Ta2WTi [#225] / PET-OMat-S (machine-learned potential) (remark: without LO-TO splitting) / highest-frequency Γ mode without LO–TO splitting: 216 1/cm
In4Sb3P [#8] / PET-MAD-S 1.6 (machine-learned potential) / G_Hill: 21.25 GPa / modulus of elasticity (Hill average): 55.41 GPa / maximum zone-centre phonon frequency ω_max of the modelled cell: 280.8 1/cm / energy relative to the composition-weighted average of InSb and InP in their P63mc forms: 40.41 meV/atom / isotropic Poisson ratio (VRH): 0.303 / empirical-model Hv: 3.209 GPa
InGa2AlO6 [R-3] / PBEsol / bulk modulus B: 177 GPa
Al7As4Sb3 [#160], on the lattice of Al7P4Sb3 / SevenNet-0 (machine-learned potential) (remark: without LO-TO splitting) / highest-frequency Γ mode without LO–TO splitting: 366 1/cm
SiC [Cmmm], +6.75% shear strain between [010] and [100] / LDA / E_strain: 2.878 meV/atom / shearing stress (τ): 1.016 GPa
MoNb2Al9 [#69] / PBEsol / resistivity ρ at 300 K: 92.3 uOhm cm
Mg2Y2CuAu3 [#107] / PBEsol / bulk modulus B: 85 GPa
Na2LiAg3C6 [#155], +1.5% uniaxial strain along [11-20] / PBEsol / theoretical band gap Eg: 1.93 eV
MgZr2C [#194] / sX-LDA / theoretical band gap Eg: 0.00 eV
Fr2BaSrF6 [#225], +2% biaxial strain in the (111) plane / PET-MAD-S 1.6 (machine-learned potential) / E_strain: 2.350 meV/atom / mean in-plane stress (negative in compression): 0.839 GPa
Sc4TiC4 [#87] / PBEsol (remark: without LO-TO splitting) / highest-frequency Γ mode without LO–TO splitting: 607 1/cm
RhPtZnGa [#47] / r²SCAN+D3(BJ)-ATM / electronic density of states near the Fermi level (within about 0.2 eV): 0.230 states/eV per atom